{"formula": "wurtzite GaN", "sg": "P63mc", "case": "Cd on Ga's site, charge 0, spin 1/2, about Cs symmetry, nucleus: Ga with 4 N at 1.94 to 1.95 Å, 3.52 Å from the atom with the most spin", "xc": "DD-PBE0 on HSE06 geometries", "remark": "the isotropic part lacks core polarization", "isotropic hyperfine parameter a(⁶⁹Ga) [MHz]": -15.7, "Ga-69 dipolar hyperfine constant A_dip (A∥ = A_iso + 2A_dip) [MHz]": 0.41}